Calculated properties

GdGaO3 (R3c) | AM05+U+SOC (remark: doubtful: it includes the strain energy of another functional's geometry) | Ga2O3–Gd2O3 mixing energy (R-3c endmembers as reference) -14.31 meV/atom